Simulation summary

fergusonite LuNbO₄ (C2/c, no. 15), +2% biaxial strain in the (001) plane, other dimensions held by PBEsol → E_strained − E_unstrained 9.311 meV atom⁻¹, average in-plane stress (σ_xx + σ_yy)/2 (tensile > 0) 5.987 GPa
tetragonal LiYS₂ (I4₁/amd, no. 141) by HSE06 (remark: doubtful: it includes the strain energy of another functional's geometry) → E_f -2.04 eV per atom
trigonal Pt₃Pd₂ (P3̄m1, no. 164) by r2SCAN → computed band gap 0.00 eV
rhombohedral Cd₄MgS₅ (R3m, no. 160) by optB88-vdW → computed band gap 1.19 eV
rhombohedral InGa₂AlSb₄ (R3m, no. 160) by HSE06 → computed band gap 0.41 eV
rhombohedral BaTa₂As₂O₁₁ (R3̄m, no. 166), +2.4% biaxial strain in the (11-20) plane, other dimensions held by PBEsol → softest optical mode frequency at q = 0 (negative if unstable) -67.49 cm^-1, relative permittivity ε_r (electronic contribution, averaged over directions) 3.887, orientationally averaged refractive index in the long-wavelength limit 1.971
monoclinic NaLiZnSnSe₄ (Pc, no. 7), on the lattice of NaLiZnGeSe4 by r2SCAN → softest optical mode frequency at q = 0 (negative if unstable) 36.01 cm^-1, relative permittivity ε_r (electronic contribution, averaged over directions) 5.189, orientationally averaged refractive index in the long-wavelength limit 2.278
Sr2CaBN3 (P4/mmm) by r2SCAN (remark: doubtful) → directional harmonic mean hole mass ⟨1/m_h*⟩⁻¹ 0.670 mₑ